Task: estimate the GGA-PBEsol result for Ta2MnFe (P4/mmm).
Answer: net magnetic moment μ 0.18 μB/atom

Task: estimate the GGA-PBEsol result for Ga5PAs4 (Imm2).
Answer: cell volume per atom 22.1 A^3/atom

Task: estimate the WC result for a freestanding sheet of ClOTl.
Answer: EA 6.29 eV

Task: estimate the PBEsol+D3(BJ) result for GaB4As5 (Imm2) (remark: doubtful).
Answer: electron band mass 0.29 m_e

Q: What does HSE12s give for SnGe14C (P3m1)?
A: The N(E) within ~0.4 eV of EF is 0.049 states/eV per atom.

Task: estimate the HSE result for a neutral missing aluminum atom in Al3IrNiRhZr3 (#143) (simulation box of 27 atoms).
Answer: N(E) within ~0.4 eV of EF 0.439 states/eV per atom

Q: What does MS-B86bl give for B11 TiAu (P4/nmm)?
A: The N(E) within ~0.2 eV of EF is 0.516 states/eV per atom and the mean Fermi velocity ⟨vF⟩ is 4.338 10⁵ m/s.

Q: What does rev-vdW-DF2 give for a neutral missing lead atom in I2La2Pb (#164) (35-site supercell, all Δμ = 0 relative to the elemental phases) (remark: doubtful: it includes the strain energy of another functional's geometry)?
A: The E_f is 2.31 eV.

Task: estimate the r²SCAN+rVV10 result for a neutral Zn vacancy in CaZnIn (P31m) (27-atom cell, from the pure elements).
Answer: E_f 1.03 eV

Q: What does optPBE-vdW give for a substitutional tellurium impurity at the boron site in AlB2-type B2Nb (#191) (1 in every 16 substituted)?
A: The N(E) within ~0.4 eV of EF is 0.439 states/eV per atom.

Task: estimate the HSEsol result for the PtTeY2 (11-20) surface (#160) (film thickness 12.4 Å) (remark: doubtful: it includes the strain energy of another functional's geometry).
Answer: surface energy per unit area 1.08 J/m2

Task: estimate the PBEsol+D3(BJ) result for a sheet of BiSb3Se4Te2 (Cm) (2 layers).
Answer: EA 4.95 eV

Task: estimate the GGA-PBEsol result for the FeNi2Pt (100) surface (#139) (film thickness 3.6 Å).
Answer: net magnetic moment μ 1.23 μB/atom

Q: What does HSE12s give for BeSe8 (#1) (two solute atoms near each other) (remark: doubtful: it includes the strain energy of another functional's geometry)?
A: The energy change ΔE on forming the pair from isolated defects is -1.347 eV.

Q: What does PBE0 give for a substitutional phosphorus impurity at the sulfur site (4-fold site) in LaNiS3Sc (#11) (1 in every 12 substituted)?
A: The calculated energy gap between occupied and unoccupied states is 0.000 eV.

Q: What does r²SCAN give for a substitutional chromium impurity at the lead site (6-fold site) in O4Pb3 (#135) (1 in every 12 substituted)?
A: The net spin magnetic moment per cell is 2 μB and the largest atomic spin magnetic moment is 1.839 μB.